Calculated properties

DFT-PBEsol gives Ta_1 on Pd(100) a distance to the nearest Pd atom (at the easiest hop's saddle) of 2.24 Å, a height above the clean surface's outermost atom (at the easiest hop's saddle) of 1.44 Å, a Bader charge (at the easiest hop's saddle) of 1.10 e and a magnitude of its Hirshfeld spin moment (at the easiest hop's saddle) of 0.00 μB.